Calculated properties

Ba6Y2Fe4O15 [P2/c] was studied in r2SCAN+U, where its shear modulus equals 45 GPa and its Young's modulus equals 117 GPa.

orthorhombic KGdCuO$_3$ [Immm, No. 71] was studied in r2SCAN+U, where its bulk modulus equals 91 GPa.